{"compound": "HfZrO4", "space_group": "Cmmm", "system": "Cd at the Hf position", "method": "r2SCAN with HSE06 band edges + a polaron self-interaction correction", "remark": "such peaks were too low in GaN", "photoluminescence peak energy for radiative recombination of a conduction-band electron with the defect in charge state -1 [eV]": 3.09}